Computed values

[SCAN+rVV10] MgSiO3 post-perovskite in Cmcm, -3% biaxial strain in the (001) plane: median of the energy distribution of optical transitions = 15.03 eV
[r²SCAN] Ba2Sc2O5 in Pbam, at 4 GPa: median of the energy distribution of optical transitions = 8.775 eV
[rev-vdW-DF2] InSeCl in Pmmn: median of the energy distribution of optical transitions = 4.518 eV
[GGA-PBEsol] Zn4Cd2Mg6Te3Se9 in Pm, in the unit cell of Mg6Cd2Zn4Te3S9: median of the energy distribution of optical transitions = 5.102 eV
[HSE06+BSE] BaZrF6 in Fm-3m, -2.25% biaxial strain in the (110) plane: median of the energy distribution of optical transitions = 9.911 eV
[r²SCAN] BiBa5PO2 in Cm: median of the energy distribution of optical transitions = 3.515 eV
[r²SCAN] tetragonal WO3 in P4/ncc, +1.5% uniaxial strain along [001], other dimensions held: median of the energy distribution of optical transitions = 5.206 eV, ΔE vs. the undeformed cell = 1.258 meV/atom, uniaxial stress (tension positive) = 2.288 GPa
[GGA-PBEsol] Cu2BeGeS4 in I-4, (001) biaxial strain, ε∥ = -1.5%, ε⊥ = 0: median of the energy distribution of optical transitions = 4.675 eV, ΔE vs. the undeformed cell = 5.319 meV/atom, mean biaxial stress (tension positive) = -3.269 GPa
[r2SCAN+D3(BJ)] alpha-SeO2, under uniaxial strain of -1.2% in the [100] direction: median of the energy distribution of optical transitions = 7.224 eV, ΔE vs. the undeformed cell = 0.223 meV/atom, uniaxial stress (tension positive) = -0.288 GPa
[GAM] LiSeAsS in Cm: median of the energy distribution of optical transitions = 1.678 eV
[r2SCAN+rVV10] epsilon-MoO3, (001) biaxial strain, ε∥ = -1.5%, ε⊥ = 0: median of the energy distribution of optical transitions = 5.874 eV, ΔE vs. the undeformed cell = 6.047 meV/atom, mean biaxial stress (tension positive) = -5.008 GPa
[mBJ] GaAgO2 in Pna21, applied [001]–[010] shear of +5.4%: median of the energy distribution of optical transitions = 10.04 eV
[r²SCAN] HgMg4S5 in R-3m: median of the energy distribution of optical transitions = 6.465 eV
[TASK] NaCuIn2Se4 in Fmm2: median of the energy distribution of optical transitions = 5.319 eV
[TASK] Zn5BeS4Te2 in R3: median of the energy distribution of optical transitions = 7.003 eV
[r²SCAN] Al4In2PSb5 in P3m1: median of the energy distribution of optical transitions = 3.761 eV